First-principles data

Q: What does r2SCAN give for wurtzite AlN with Ga on 8.33% of the cation sites and Gd on 8.33% of the cation sites (stress-free, one quasi-random Al40Ga4Gd4N48 cell)?
A: The longitudinal acoustic velocity along c (open circuit) is 9.31 km/s.

Q: What does r2SCAN give for Mg/Si co-substituted wurtzite GaN with cation-site fractions of 25% Mg and 25% Si (stress-free, one quasi-random Ga24Mg12Si12N48 cell) (remark: not checked against measurements)?
A: The longitudinal acoustic velocity along c (open circuit) is 8.75 km/s.

Q: What does HSE06 give for Zn/Si co-substituted wurtzite GaN with cation-site fractions of 25% Zn and 25% Si (stress-free, one quasi-random Ga24Zn12Si12N48 cell) (remark: not checked against measurements)?
A: The longitudinal acoustic velocity along c (open circuit) is 8.54 km/s.

Q: What does r2SCAN give for Ga0.75Sc0.25N (wurtzite), Lu content 16.7% of cation sites (stress-free, one quasi-random Ga28Sc12Lu8N48 cell) (remark: not checked against measurements)?
A: The longitudinal acoustic velocity along c (open circuit) is 6.05 km/s.

Q: What does PBEsol give for Mg/Ta co-substituted wurtzite AlN with cation-site fractions of 16.7% Mg and 8.33% Ta ((0001) film at -3% biaxial strain, one quasi-random Al36Mg8Ta4N48 cell) (remark: not checked against measurements)?
A: The longitudinal acoustic velocity along c (open circuit) is 9.28 km/s.

Q: What does HSE06 give for Ga0.75Sc0.25N (wurtzite), Al content 25% of cation sites (stress-free, one quasi-random Ga24Sc12Al12N48 cell) (remark: not checked against measurements)?
A: The longitudinal acoustic velocity along c (open circuit) is 7.89 km/s.

Q: What does r2SCAN+rVV10 give for wurtzite ZnO with Sr on 16.7% of the cation sites (stress-free, one quasi-random Zn40Sr8O48 cell) (remark: not checked against measurements)?
A: The longitudinal acoustic velocity along c (open circuit) is 5.76 km/s.

Q: What does HSE06 give for wurtzite Al0.67Sc0.33N with 8.33% Ca on the cation sublattice and 8.33% O on the anion sublattice (stress-free, one quasi-random Al28Sc16Ca4N44O4 cell)?
A: The longitudinal acoustic velocity along c (open circuit) is 8.59 km/s.

Q: What does LDA give for BeO (wurtzite), Zn content 8.33% of cation sites (stress-free, one quasi-random Be44Zn4O48 cell) (remark: not checked against measurements)?
A: The longitudinal acoustic velocity along c (open circuit) is 11.47 km/s.

Task: estimate the LDA result for GaN (wurtzite), Lu content 8.33% of cation sites ((0001) film at -1% biaxial strain, one quasi-random Ga44Lu4N48 cell) (remark: not checked against measurements).
Answer: longitudinal acoustic velocity along c (open circuit) 7.42 km/s

Task: estimate the LDA result for wurtzite AlN with Mg on 6.25% of the cation sites and compensating vacancies on 2.08% of the N sites (stress-free, one quasi-random Al45Mg3N47 cell).
Answer: longitudinal acoustic velocity along c (open circuit) 10.54 km/s

Task: estimate the r2SCAN+rVV10 result for AlN (wurtzite), Lu content 8.33% of cation sites ((0001) film at +2% biaxial strain, one quasi-random Al44Lu4N48 cell) (remark: not checked against measurements).
Answer: longitudinal acoustic velocity along c (open circuit) 9.09 km/s

Q: What does r2SCAN give for wurtzite GaN doped with Sc (41.7% of all cation sites), with the dopants filling adjacent c-planes in sequence (stress-free, Ga28Sc20N48 cell) (remark: not checked against measurements)?
A: The longitudinal acoustic velocity along c (open circuit) is 7.53 km/s.

Q: What does r2SCAN give for wurtzite AlN with Mg on 2.08% of the cation sites and O on 2.08% of the anion sites (stress-free, one quasi-random Al47MgN47O cell)?
A: The longitudinal acoustic velocity along c (open circuit) is 11.10 km/s.

Q: What does PBEsol give for wurtzite ZnO with Sc on 4.17% of the cation sites and compensating vacancies on 2.08% of the cation sites (stress-free, one quasi-random Zn45Sc2O48 cell) (remark: not checked against measurements)?
A: The longitudinal acoustic velocity along c (open circuit) is 5.81 km/s.

Q: What does PBEsol give for Mg/Si co-substituted wurtzite AlN with cation-site fractions of 12.5% Mg and 12.5% Si (stress-free, one quasi-random Al36Mg6Si6N48 cell)?
A: The longitudinal acoustic velocity along c (open circuit) is 10.47 km/s.

Q: What does r2SCAN give for the wurtzite polymorph of AlN with As substituting for 4.17 of every 100 anions (stress-free, Al48N46As2 cell)?
A: The longitudinal acoustic velocity along c (open circuit) is 10.88 km/s.

Q: What does r2SCAN+rVV10 give for Hf-substituted wurtzite GaN (cation-site fraction 12.5%) with compensating cation vacancies (cation-site fraction 4.17%) (stress-free, one quasi-random Ga40Hf6N48 cell) (remark: not checked against measurements)?
A: The longitudinal acoustic velocity along c (open circuit) is 6.76 km/s.

Q: What does r2SCAN give for Sr/Hf co-substituted wurtzite GaN with cation-site fractions of 12.5% Sr and 12.5% Hf (stress-free, one quasi-random Ga36Sr6Hf6N48 cell) (remark: not checked against measurements)?
A: The longitudinal acoustic velocity along c (open circuit) is 6.38 km/s.

Q: What does LDA give for wurtzite AlN doped with In (16.7% of all cation sites), with the dopants filling adjacent c-planes in sequence (stress-free, Al40In8N48 cell)?
A: The longitudinal acoustic velocity along c (open circuit) is 9.55 km/s.

Task: estimate the LDA result for Be/Ti co-substituted wurtzite GaN with cation-site fractions of 16.7% Be and 16.7% Ti (stress-free, one quasi-random Ga32Be8Ti8N48 cell) (remark: not checked against measurements).
Answer: longitudinal acoustic velocity along c (open circuit) 7.74 km/s

Q: What does r2SCAN give for GaN (wurtzite), Sc content 50% of cation sites ((0001) film at +3% biaxial strain, one quasi-random Ga24Sc24N48 cell) (remark: not checked against measurements)?
A: The longitudinal acoustic velocity along c (open circuit) is 6.69 km/s.

Q: What does PBEsol give for GaN (wurtzite), Y content 33.3% of cation sites ((0001) film at -3% biaxial strain, one quasi-random Ga32Y16N48 cell) (remark: not checked against measurements)?
A: The longitudinal acoustic velocity along c (open circuit) is 6.69 km/s.

Task: estimate the r2SCAN result for Al0.67Sc0.33N (wurtzite), B content 4.17% of cation sites (stress-free, one quasi-random Al30Sc16B2N48 cell).
Answer: longitudinal acoustic velocity along c (open circuit) 8.89 km/s